Calculated properties

formula  space group  case  functional  remark  ledge formation energy per edge repeat unit [meV]  step energy per unit length [meV/Å]
cobalt  Fm-3m  step along [011] on the (100) surface, no reconstruction, monolayer-high, from the (5 -1 1) vicinal surface with 6.1 Å wide terraces  PBEsol  the same calculation in r2SCAN+rVV10 missed its lab check  221  90.1